With r2SCAN+rVV10, we obtain for the As2Se3(010) (P21/c)/Zn2SnO4(010) (Imma) [spinel (110)] interface an ideal work of separation (W_sep) of 0.682 J m-2, a minimum interfacial distance of 1.83 Å and an interface dipole Δ of 0.214 eV. Calculations on the Ti(0001) (P63/mmc)/CsBr(110) (Pm-3m) interface with r2SCAN+rVV10 (remark: this method failed a lab check: work of separation) yield an ideal work of separation (W_sep) of 0.648 J m-2.